Computed values

Mg5Zn4 in I4/mmm, #139, (100) surface, 4.4 Å thick layer
functional: BEEF-vdW
electronic density of states near the Fermi level (within about 0.2 eV): 0.497 states/eV per atom

Y2NiGe6 in Amm2, #38, (010) surface, 5.9 Å thick layer
functional: r²SCAN+SOC
electronic density of states near the Fermi level (within about 0.2 eV): 0.503 states/eV per atom

AuZn5 in P21/m, #11, (001) surface, 11.3 Å thick layer
functional: r²SCAN
remark: doubtful
electronic density of states near the Fermi level (within about 0.2 eV): 0.257 states/eV per atom

La2PtSe in R-3m, #166, (10-10) surface, 12.0 Å thick layer
functional: HSE03
electronic density of states near the Fermi level (within about 0.2 eV): 0.575 states/eV per atom

Ti3In in Fm-3m, #225, (110) surface, 9.3 Å thick layer
functional: GGA-PBEsol
remark: doubtful: the cells may differ in a second way, such as a distortion that only some of them made, so their differences needn't come from the stated change
electronic density of states near the Fermi level (within about 0.2 eV): 1.255 states/eV per atom
spin polarization ratio near the Fermi energy: 8.09 %
maximum site-projected spin moment: 0.890 μ_B

Hf4ZnInC2 in P-6m2, #187, (11-20) surface, 8.2 Å thick layer
functional: HSE03
electronic density of states near the Fermi level (within about 0.2 eV): 0.546 states/eV per atom

Ti3C2O in C2/m, #12, (010) surface, 13.6 Å thick layer
functional: r²SCAN
electronic density of states near the Fermi level (within about 0.2 eV): 0.397 states/eV per atom

Nb2Cu in I4/mcm
functional: r²SCAN
electronic density of states near the Fermi level (within about 0.2 eV): 0.818 states/eV per atom